Simulation summary

With PBEsol, we obtain for Ge1 Mg2 O6 Sn1 (space group R3) an elastic constant C33 of 298.0 GPa, an elastic constant C44 of 100.3 GPa and a hole mass (harmonic mean over directions) of 2.056 m_e.

With PBE, we obtain for SnSi4Ge5 (space group I-4m2) an elastic constant C33 of 116.7 GPa, an elastic constant C44 of 57.93 GPa, a Poisson's ratio (Hill average) of 0.206, a Vickers hardness (empirical estimate) of 7.348 GPa, a longitudinal speed of sound in a polycrystal of 5.583 km/s and a transverse speed of sound in a polycrystal of 3.395 km/s.

Calculations on Hg1 Mg1 Se1 Te1 (space group R3m) with PBEsol yield an elastic constant C33 of 60.93 GPa, an elastic constant C44 of 11.19 GPa, a Poisson's ratio (Hill average) of 0.354, a longitudinal speed of sound in a polycrystal of 3.201 km/s, a transverse speed of sound in a polycrystal of 1.521 km/s and an elastic Debye temperature of 163.1 K.

Calculations on C1 Si11 (space group R3) with GFN1-xTB (tight binding) yield an elastic constant C33 of 195.3 GPa and an elastic constant C44 of 39.72 GPa.